{"formula": "hexagonal indium manganite", "sg": "P6_3cm", "xc": "r2SCAN+U and HSE06", "high-frequency relative permittivity": 4.90, "ionic part of the relative permittivity": 11.1, "index of refraction": 2.21, "birefringence Δn": 0.106, "electronic zero-frequency reflectivity R(0)": 0.143, "α_el [Å³ per formula unit]": 7.82}
{"formula": "InCrSnF6", "sg": "P3m1", "xc": "DFT-HSE06", "high-frequency relative permittivity": 3.27, "index of refraction": 1.81, "birefringence Δn": 0.082, "electronic zero-frequency reflectivity R(0)": 0.083, "α_el [Å³ per formula unit]": 14.3}